{"formula": "NaZn2InTe4", "sg": "#121", "xc": "r2SCAN+rVV10", "electron effective mass m* [m_e]": 0.16}